{"formula": "zincblende ZnTe", "case": "F_Te, charge state +1, F relaxed off-center", "xc": "r2SCAN meta-GGA", "displacement of F from the lattice site [Å]": 0.92}